Simulation summary

Calculations on the gas-phase fragmentation of precursor ion ZrCl₂(NH₂)⁺ to product ion ZrCl₂⁺ and neutral NH₂ with ωB97M-V//ωB97X-D3(BJ) (remark: not checked against measurements) yield a dissociation energy at 0 K of 4.61 eV.